Computed values

formula; space group; method; average linear thermal expansion coefficient at 300 K (HSE06, full QHA) [ppm/°C]; lab value
La2ThSi6CN10; Cmm2; fully quasi-harmonic phonons in HSE06 (with r2SCAN's k-mesh correction); 3.4; -
Mg4P6N12S; I-43m; fully quasi-harmonic phonons in HSE06 (with r2SCAN's k-mesh correction); 2.6; -
Y2Sc4Si6O21; C2; fully quasi-harmonic phonons in HSE06 (with r2SCAN's k-mesh correction); 3.1; -
AlGe2P; Pmm2; fully quasi-harmonic phonons in HSE06 (with r2SCAN's k-mesh correction); 4.2; -
Be2SiO4; I-42d; fully quasi-harmonic phonons in HSE06 (with r2SCAN's k-mesh correction); 3.8; Be2SiO4 (phenacite, R-3): linear thermal expansion coefficient = 6.36 10⁻⁶/K (298 to 1273 K)
TiNb3O6; R-3; fully quasi-harmonic phonons in HSE06 (with r2SCAN's k-mesh correction); 4.7; -
Mg4P6N12Te; R3m; fully quasi-harmonic phonons in HSE06 (with r2SCAN's k-mesh correction); 2.5; -
Th3P4-type La3Se4; -; fully quasi-harmonic phonons in HSE06 (with r2SCAN's k-mesh correction); 25.3; -
BaY2Si3O10; P2_1/m; fully quasi-harmonic phonons in HSE06 (with r2SCAN's k-mesh correction); 5.0; -
zinc blende AlSb; -; fully quasi-harmonic phonons in HSE06 (with r2SCAN's k-mesh correction); 4.3; linear thermal expansion coefficient = 4.9 10⁻⁶/K (sphalerite)
antipolar orthorhombic ZrO2; -; fully quasi-harmonic phonons in HSE06 (with r2SCAN's k-mesh correction); 5.6; ZrO2 (phase not stated): linear thermal expansion coefficient = 7.7 10⁻⁶/K
BaY4Ge3Si2O17; P-1; fully quasi-harmonic phonons in HSE06 (with r2SCAN's k-mesh correction); 3.8; -
Be2GeO4; I-4; fully quasi-harmonic phonons in HSE06 (with r2SCAN's k-mesh correction); 3.9; -